Computed values

| compound | space group | system | theory | remark | result |
|---|---|---|---|---|---|
| F on O's site in a stack of monoclinic HfO2(010) between TiN(001) electrodes with 3.7 more O per nm² | - | 7.4 Å from the electrode's outer plane at interface 1, in the monoclinic HfO2, at a site bonded to 3 Hf, 9.4×10¹³ per cm² | LAK | one site in one model; the charge is unsure | charge state at the electrode's Fermi level 1 e |
| Si2CN4 | Aea2 | interstitial Mn | r²SCAN with HSE06 band edges | a lower state may be missing; less sure for a partly filled d or f shell; an unsure finite-size correction; the host's gap may be too narrow | transition level above valence band (+2/+1) 2.40 eV; transition level below conduction band (+2/+1) 3.37 eV |
| monoclinic hafnium oxide | P2_1/c, #14 | fluorine in an interstitial position adjacent to barium incorporated on the hafnium sublattice, charge 0, spin 1/2, about C1 symmetry, nucleus: Hf with 7 O at 2.05 to 2.19 Å, 2.08 Å from the atom with the most spin | r²SCAN on HSE06 geometries | a lower, rearranged state exists; the isotropic part lacks core polarization | isotropic ¹⁷⁷Hf hyperfine coupling a -24.0 MHz; axial ¹⁷⁷Hf hyperfine coupling b (A∥ = a + 2b) 0.53 MHz |
| silver | Fm-3m, #225 | Ag-site Fe impurity at the edge dislocation (b = 1/2⟨110⟩), 1/2⟨110⟩(111) slip system, dislocation line along ⟨112⟩, one defect every 9.9 Å along the dislocation | PBEsol | the same calculation in r2SCAN missed its lab check | binding energy to the dislocation (positive if they attract) 0.07 eV |
| Si–Ge bond cleavage in Si(GeH3)(OH)2-GeH3 (a cluster model of SiGe) by OH⁻ in aqueous solution | - | associative attack at 1 molar etchant, with 2 more water molecules included explicitly | ωB97M-V/SMD//B3LYP-D4 | this method missed its lab check; ωB97M-V's barriers for Ge and SiGe are far above those from measured etch rates | Gibbs energy barrier at 25 °C (largest rise from the reactants or any minimum reached first) 51.9 kJ/mol; log10 of the Eyring rate per bond in s⁻¹ (25 °C, 1 mol/L of etchant) 3.7; log10 of the second-order Eyring rate constant per bond in L mol⁻¹ s⁻¹ (25 °C, dilute limit) 7.9 |
| activated complex in the gas-phase protolytic reaction between Ga(CH3)(NH2)2 and NH3 that yields Ga(NH2)3 and CH4 | - | reaction path with spin multiplicity 1 | ωB97X-D3(BJ) | - | H-C distance (forming bond) 1.43 Å; H-C Mayer bond order (forming bond) 0.46 |
| 2H-aluminum nitride | - | gold incorporated on the aluminum sublattice, charge -2, atom: N with 3 Al at 1.81 Å and 1 Au at 2.29 Å, 2.3 Å from the defect | HSE06 ΔSCF on r²SCAN geometries | such values missed their lab check | core-level N 1s binding-energy shift (relative to the perfect crystal) -2.03 eV |
| am-Ta2O5 with a surface OH concentration of 4.7 per nm² | - | surface O atom (bonded to Ta, and to Zr of the adsorbate; 1.0 Å below the adsorbate-free surface's top heavy atom) beside the adsorbed product of the step O-Zr(C5H5)(NMe2)2* + H2O → O-Zr(C5H5)(NMe2)(OH)* + HNMe2 (earlier: ZrCp(NMe2)3 binds at O-H and loses NMe2 as HNMe2), adsorbate coverage of 0.79 per nm² | r²SCAN+rVV10 | one small patch, and a learned potential made the glass; the surface is metastable, as it has a lower form; the product may have lower forms | bond length O-Ta 1.89 Å; bond length O-Zr (to the adsorbate) 1.97 Å |
| Ca-doped wurtzite ZnO with Ca on 50% of cation sites | - | fully relaxed, single Zn24Ca24O48 SQS | r²SCAN | the same calculation in r2SCAN+rVV10 missed its lab check | optical permittivity perpendicular to c 3.60; optical permittivity along c 3.60 |
| Si(100)-(2×1), with one NH2 and one H on each dimer, and every NH2 on the same side of the row | - | band of the Si-N stretch of NH2 bonded to Si (4 modes per cell) at the reacting site before the step N-H* + HfCl4 → N-HfCl3* + HCl, 1.2 nm² cell | r²SCAN+rVV10 | - | harmonic wavenumber (intensity-weighted mean) 817 cm-1; harmonic wavenumber with D in place of H 776 cm-1 |
| amorphous In-Ga-Zn oxide (In:Ga:Zn = 1:1:2) | - | O atom (bonded to 1 In and 2 Zn; 3.39 Å from the defect) at an O vacancy (charge 0; the missing O was bonded to 1 In and 2 Zn; nearest metals Zn at 1.6 Å, Zn at 1.6 Å, In at 2.1 Å, Zn at 2.8 Å and In at 3.0 Å) | r²SCAN | such values missed their lab check; a learned potential made the glass | quadrupole coupling C_Q of ¹⁷O 4.90 MHz; field-gradient asymmetry η 0.46 |
| elementary step CH3CH(CH3)NCCH2* → CH3C(CH3)NCCH2* + H* on the Al/Cu-terminated η2-CuAl(001) surface, with cell axes ordered b < c < a | - | - | r²SCAN+rVV10//rev-vdW-DF2 | not checked against measurements | reaction energy (each species adsorbed separately) 0.81 eV |
| melt-quenched amorphous InGaZnO4 (quench rate 270 K/ps) | - | Ga atom (neighbours O at 1.84 and 1.84 Å; H at 1.66 Å; nearest metal Zn at 2.71 Å; 1.34 Å from the defect) with the most spin in its sphere at an O vacancy holding one H (charge 0; as H on metal; the missing O was bonded to 1 In, 1 Ga and 1 Zn; nearest metals Ga at 1.3 Å, Zn at 2.2 Å, In at 2.3 Å, In at 3.1 Å and Ga at 3.5 Å) | HSE06 on r²SCAN geometries | a learned potential made the glass; it may ionize in a larger cell; this form is never the stable one in HSE06 | net s spin on the atom (in its PAW sphere) 0.087 electrons; net p spin on the atom (in its PAW sphere) 0.110 electrons; net d spin on the atom (in its PAW sphere) 0.011 electrons |
| rhombohedral barium titanate | R3m, #160 | beryllium incorporated on the titanium sublattice, atoms exchanged with reservoirs of the pure elements | HSE06 | a hybrid suits this metal reservoir poorly; not checked against measurements | formation energy with Fermi level in mid gap 5.12 eV; most stable charge with Fermi level in mid gap -2 e; formation energy with Fermi level at valence band top (charge -2) 9.28 eV |
| (2×1)-reconstructed Si0.5Ge0.5(100) surface with each dimer atom capped by a single H | - | band of the Ge-H stretch of GeH bonded to Ge and two Si (one mode per cell) at the reacting site after the step Si-H* + Hf(NEtMe)4 → Si-Hf(NEtMe)3* + HNEtMe, simulation cell of 1.2 nm² | rev-vdW-DF2 | one random arrangement of the alloy; the product may have lower forms | mean length of the stretching bonds 1.559 Å |
| product complex of the gas-phase ligand exchange Sc(Me-amd)Cp2 + SiH2Cl2 → ScCp2Cl + SiH2ClN(C(CH3)(NCH3))(CH3) | - | singlet; Me-amd: N,N'-dimethylacetamidinate | r²SCAN-D4//ωB97X-D3(BJ) | not checked against measurements | enthalpy at 298 K relative to the separated reactants -56.2 kJ/mol |